Formula, Space group, System, Method, Remark, Result
Ni₂CoSn, #216, -, DFT (PBEsol), -, magnetic moment 0.22 μ_B/atom
ordered Mg₂Zn₀.₅Hg₀.₅As₂, #156, uniaxially strained by -1.5% along [0001], DFT (PBEsol), doubtful: the gap is so narrow that the bands may be crossed or inverted, computed minimum direct band gap 0.275 eV